Within transition-state theory on optB88-vdW//r2SCAN+rVV10 (no better than guessing on published processes), the initial uptake of Ge2H6 with no inhibitor on bare Ge(100), with buckled dimers (p(2×2)) versus amorphous SiO2 with 4.1 OH per nm² (precursor at 10 Pa) (remark: r2SCAN+rVV10 missed its lab check on sticking probabilities; first steps on ideal surfaces, not a film's selectivity; one patch of a glass that a learned potential made; the limits are for a further step that takes 1 s or no time; the slab has a lower form; this approach missed its lab check on selectivity; uptake on bare Ge may be too low) is found to have a lower bound on log10 of the ratio of the uptake rate on bare Ge to that on SiO2 at 400 °C of 6.0, a lower bound on log10 of the ratio of the uptake rate on bare Ge to that on SiO2 at 500 °C of 3.8, a lower bound on log10 of the ratio of the uptake rate on bare Ge to that on SiO2 at 600 °C of 2.1, a log10 uptake rate ratio (bare Ge/SiO2, 400 °C, upper bound) of 9.4, a log10 uptake rate ratio (bare Ge/SiO2, 500 °C, upper bound) of 8.5 and a log10 uptake rate ratio (bare Ge/SiO2, 600 °C, upper bound) of 7.8.